Calculated properties

RPBE//r2SCAN+rVV10 predicts that the reaction S-H* + HfCl4 → S-HfCl3* + HCl (first ligand exchange) on Ge(100)-(2×1), with one SH and one H on each dimer, and every SH on the same side of the row (1.28 nm² cell) (remark: r2SCAN+rVV10 missed its lab check on barriers; no saddle was found) has an activation barrier (from the adsorbed state) of 0.36 eV and an overall barrier (largest rise from any state to a later one, desorption included) of 0.94 eV.
DFT (r2SCAN) gives an O atom (bonded to 2 In and 2 Zn; 3.11 Å from the defect) at an O vacancy (charge +2; the missing O was bonded to 1 In and 3 Zn; nearest metals Zn at 1.9 Å, In at 2.1 Å, Zn at 2.2 Å, Zn at 3.1 Å and Zn at 3.2 Å) in amorphous In-Zn-O with In:Zn = 1:1 (remark: such values missed their lab check; a learned potential made the glass) a quadrupole coupling C_Q of ¹⁷O of -3.14 MHz and a field-gradient asymmetry η of 0.36.
r2SCAN ΔSCF on r2SCAN+rVV10 geometries gives a Si atom (in C6H15O3Si; bonded to 3 O, and to O of the surface) of reacted Si(OEt)4 (split into C6H15O3Si (on O) and C2H5O (on Si)) on SiO2 (amorphous, dried, strained and exposed Si, free OH: 1.4/nm²) (adsorption density 0.69 nm⁻²) (remark: its lab check passed, but had no case like this; one small patch, and a learned potential made the glass; the surface is metastable, as it has a lower form; other products may be lower) a core-level Si 2p3/2 binding energy (from the vacuum level of the adsorbate-free surface, calibrated to one measured line) of 108.24 eV, a core-level Si 2p3/2 binding-energy shift (relative to the substrate's own line) of -0.57 eV, an initial-state part of the Si 2p3/2 shift (relative to the substrate's own line) of -0.56 eV and a final-state (screening) part of the Si 2p3/2 shift (relative to the substrate's own line) of -0.01 eV.
r2SCAN-D4//ωB97X-D3(BJ) gives the gas-phase dissociative electron attachment e⁻ + TaCl3(OEt) → TaCl2(OEt) + Cl⁻ (remark: not checked against measurements) a thermochemical threshold energy at 0 K of 0.85 eV.
LAK on r2SCAN geometries predicts that an In atom (neighbours O at 2.13, 2.24, 2.27, 2.28 and 2.43 Å; nearest metal Ga at 2.98 Å; 2.12 Å from the defect) with the most spin in its sphere at an O vacancy (charge +1; the missing O was bonded to 1 In, 1 Ga and 1 Zn; nearest metals Ga at 1.8 Å, In at 2.1 Å, Zn at 2.7 Å, Zn at 3.0 Å and Ga at 3.4 Å) in amorphous InGaZnO4 (remark: not checked against measurements; a learned potential made the glass; the isotropic part lacks core polarization; this form is never the stable one in HSE06) has an isotropic ¹¹⁵In hyperfine coupling of 2422 MHz, a principal ¹¹⁵In hyperfine value (smallest in size) of 2349 MHz, a principal ¹¹⁵In hyperfine value (middle in size) of 2354 MHz and a principal ¹¹⁵In hyperfine value (largest in size) of 2562 MHz.
RPA@PBEsol//r2SCAN+rVV10 predicts that SiCl4 on the chlorinated monoclinic HfO2 (-111) surface (Cl: 2.3 terminal, 6.9 bridging per nm²) (molecular adsorbate, areal density 0.76 nm⁻²) (remark: not checked against measurements) has an adsorption energy (negative if bound) of -0.30 eV.
ωB97M-V/C-PCM//B3LYP-D4 gives Si nitride Si-N bond cleavage by HF2⁻ (Si(NHSiH3)(NH2)2-NH2 cluster, aqueous phase) (associative pathway, 3 additional explicit waters, etchant concentration 1 mol/L) (remark: this method missed its lab check) a Gibbs energy of the reactant complex relative to the separated reactants (25 °C) of 34.2 kJ/mol, a Gibbs energy of the first transition state relative to the separated reactants (Si-F forms, 25 °C) of 47.4 kJ/mol, a Gibbs energy of the intermediate relative to the separated reactants (adduct, 25 °C) of -9.7 kJ/mol, a Gibbs energy of the second transition state relative to the separated reactants (Si-N breaks, 25 °C) of -1.7 kJ/mol and a Gibbs energy of the product complex relative to the separated reactants (25 °C) of -16.7 kJ/mol.
r2SCAN+rVV10 gives a Si atom (in C4H11OSi; bonded to O and 2 C, and to 2 Ru of the surface) of reacted SiMe3(OEt) (split into C4H11OSi (on Ru) and CH3 (on Ru)) on pristine ruthenium (0001) substrate (adsorption density 0.99 nm⁻²) (remark: other products may be lower) a bond length Si-O of 1.69 Å, a shortest bond length Si-C of 1.88 Å, a longest bond length Si-C of 1.91 Å, a shortest bond length Si-Ru (to the surface) of 2.40 Å, a longest bond length Si-Ru (to the surface) of 2.89 Å and a height above the adsorbate-free surface's top heavy atom of 2.3 Å.
r2SCAN-D4/SMD//B3LYP-D4 gives the aqueous cleavage of the Zn-O bond of Zn(OH)(H2O)2-OZn(OH)(H2O)2 (a cluster model of an oxide of In, Ga, Zn or Sn, such as IGZO or ITO) by acetic acid (3 extra explicit H2O, [etchant] = 1 M, incoming ligand coordinates to the metal first) (remark: this method missed its lab check; includes the metal's uptake of water; the metal may hold too few waters; forms with a further bridge, which can be much lower, were left out) a Gibbs energy of the reactant complex relative to the separated reactants (25 °C) of -35.5 kJ/mol, a Gibbs energy of the first transition state relative to the separated reactants (Zn-O forms, 25 °C) of -34.3 kJ/mol, a Gibbs energy of the intermediate relative to the separated reactants (with the bond whole and a new group other than water on the metal, 25 °C) of -49.9 kJ/mol, a Gibbs energy of the second transition state relative to the separated reactants (Zn-O breaks, 25 °C) of -21.4 kJ/mol and a Gibbs energy of the product complex relative to the separated reactants (25 °C) of -40.1 kJ/mol.
DFT (r2SCAN) gives an O atom (bonded to 1 Ga and 2 Zn; 2.85 Å from the defect) at an O vacancy holding two H (charge +2; as one H on metal and a hydroxyl; the missing O was bonded to 2 Ga and 1 Zn; nearest metals Ga at 1.8 Å, Ga at 1.9 Å, Zn at 2.3 Å, Zn at 2.7 Å and Zn at 3.6 Å) in amorphous Ga-Zn oxide (Ga:Zn = 1:2) (remark: not checked against measurements; a learned potential made the glass; without the cell's charged background, about 0.2 eV higher per unit of positive charge; with the core hole its sign may differ) an initial-state O 1s binding-energy shift (relative to its element's mean in the defect-free film) of 0.17 eV and an initial-state O 1s binding-energy shift (relative to the same atom without the defect) of 0.29 eV.
DFT (LDA) predicts that B-doped wurtzite AlN with B on 16.7% of cation sites ((0001) film, ε_xx = ε_yy = -1%, single SQS cell (Al40B8N48), single ferroelectric domain) (remark: the same calculation in r2SCAN+rVV10 missed its lab check; functionals disagree widely) has a piezoelectric constant d33,f of a clamped film (along its normal) of 2.73 pm/V.
ωB97M-V//ωB97X-D3(BJ) gives the gas-phase dissociation GaCl(OH)⁺ → GaCl⁺ + OH (remark: not checked against measurements) a dissociation energy at 0 K of 3.94 eV.